{"formula": "Li4InGe", "sg": "P-6m2", "xc": "BLYP", "remark": "doubtful: it includes the strain energy of another functional's geometry", "formation energy [eV/atom]": -0.3}
{"formula": "Ge3Si2C3", "sg": "#6", "xc": "PBE+D3", "remark": "doubtful: it includes the strain energy of another functional's geometry", "formation energy [eV/atom]": 0.4}
{"formula": "ordered Ba0.5Ca0.5HfO3", "sg": "#121", "xc": "PBE", "remark": "doubtful: it includes the strain energy of another functional's geometry", "formation energy [eV/atom]": -3.3}
{"formula": "NdMn2Si2", "sg": "I4/mmm", "case": "+2.25% uniaxial strain along [110]", "xc": "PBEsol+U", "net magnetic moment [μB/atom]": 1.3, "observed": "unstrained NdMn2Si2 (ThCr2Si2 type, I4/mmm): saturation moment per atom = 1.03 μB (powder, 4.2 K, at 20 kOe, Faraday method)"}
{"formula": "VSnSe3S", "case": "2D sheet, in-plane εxx = εyy = +1.6%", "xc": "PBEsol", "net magnetic moment [μB/atom]": 0.1}
{"formula": "Y2PtPdBi2", "sg": "#160", "xc": "PBEsol", "lattice constant a [Å]": 4.696, "lattice constant c [Å]": 22.96, "density [g/cm³]": 10.19, "mean distance to the nearest neighbour [Å]": 2.864}
{"formula": "FeCo4", "sg": "#139", "xc": "PBEsol", "volume [Å³/atom]": 11}
{"formula": "SiC3O8", "sg": "P3m1", "xc": "SevenNet-l3i5 (machine-learned potential)", "remark": "doubtful: it relaxed to a cell whose proportions differ from the given one's by over 8%; without LO-TO splitting", "highest zone-center phonon frequency [cm-1]": 1782}